First-principles data

- Al3B2Sb5 [I-4m2], -1.5% biaxial strain in the (001) plane: HSE06 volume 23.9 Å³ per atom
- Zr4BN3 [Pm-3m, no. 221], at 8 gigapascals: OFR2 density of states within about 0.2 eV of the Fermi level 0.307 states/eV per atom
- TaWC2 (tantalum tungsten carbide) [Imm2, no. 44], at the lattice parameters of TaWN2: PBEsol bulk modulus 419 GPa
- Ir-Pt-Cu compound IrPt5Cu4 [P4/mmm, no. 123]: HSE06 density of states within about 0.2 eV of the Fermi level 0.569 states/eV per atom
- TaNi3Ge2 (tantalum nickel germanide) [P6_3/mmc, no. 194]: PET-OMat-S (machine-learned potential) shear modulus (Hill average) 57.41 GPa, Young's modulus (Hill average) 156.0 GPa, elastic constant C11 295.0 GPa, elastic constant C12 169.1 GPa, elastic constant C13 119.6 GPa, elastic constant C33 262.4 GPa
- CoIn [Pm-3m]: r2SCAN magnetic moment 0.39 μB per atom
- GaIn3AlN5 [R3m]: HSE06 volume 13.6 Å³ per atom
- Ca6SiGeO2 [P4/mmm, no. 123]: r2SCAN volume 20.9 Å³ per atom